DFT results

| formula | space group | observed | method | T_c obtained from the isotropic Eliashberg equations with the r²SCAN functional [K] |
|---|---|---|---|---|
| PdIn2Te3 | P-3m1 | - | isotropic Eliashberg theory in r2SCAN | 3.7 |
| Sr2GaSn | Amm2 | - | isotropic Eliashberg theory in r2SCAN | 0.0 |
| SrSiH | R-3m | - | isotropic Eliashberg theory in r2SCAN | 0.3 |
| Mo3Re | Fm-3m | Mo3Re (phase not stated): superconducting temperature 10 K | isotropic Eliashberg theory in r2SCAN | 13.2 |